- gaseous WClBr4, name: tetrabromochlorotungsten: ωB97M-V without VV10//ωB97X-D3(BJ) permanent dipole moment 0.70 D
- gaseous CoBr: PBE0-D3(BJ) permanent dipole moment 4.69 D, energy of the highest-lying occupied molecular orbital -6.16 eV, computed HOMO/LUMO gap, ΔE_H-L 3.11 eV, zero-point vibrational energy 1.9 kJ mol⁻¹, S° at T = 298 K 254 J/(mol K), harmonic frequency of the strongest IR band 313 cm⁻¹
- an isolated pair of neutral Na and Cr atoms, lowest electronic state found, positive if the Cr end is positive: scalar-relativistic r²SCAN dipole moment at R = 0.45 Å 3.06 D, dipole moment at R = 0.5 Å 2.81 D, dipole moment at R = 0.6 Å 1.96 D, dipole moment at R = 0.7 Å 0.77 D, dipole moment at R = 0.8 Å -0.26 D, dipole moment at R = 0.9 Å -1.40 D
- gaseous InFI, name: fluoroiodoindium: ωB97M-V without VV10//ωB97X-D3(BJ) permanent dipole moment 2.65 D
- gaseous AlC3H8N, the monomer of Al6(C3H7N)6H6 (C3H7N has SMILES CC(C)[N-2]), from the crystal with space group P-1, 4 formula units per primitive cell: rev-vdW-DF2 permanent dipole moment 1.09 D
- gaseous Pd(hfac)2, hfac: hexafluoroacetylacetonato: PBE0-D3(BJ) permanent dipole moment 0.00 D, energy of the highest-lying occupied molecular orbital -7.88 eV, computed HOMO/LUMO gap, ΔE_H-L 4.67 eV, zero-point vibrational energy 358.6 kJ mol⁻¹, S° at T = 298 K 698 J/(mol K), harmonic frequency of the strongest IR band 1242 cm⁻¹
- gaseous Ni(PF3)3: PBE0-D3(BJ) permanent dipole moment 0.10 D, energy of the highest-lying occupied molecular orbital -7.69 eV, computed HOMO/LUMO gap, ΔE_H-L 4.84 eV, zero-point vibrational energy 82.3 kJ mol⁻¹, S° at T = 298 K 566 J/(mol K), harmonic frequency of the strongest IR band 888 cm⁻¹
- gaseous ZnMe(OMe), name: methoxo(methyl)zinc: ωB97M-V without VV10//ωB97X-D3(BJ) permanent dipole moment 1.58 D